DFT results

* ordered InSe₀.₇₅S₀.₂₅ in Cm: LDA electron effective mass m* 0.07 m₀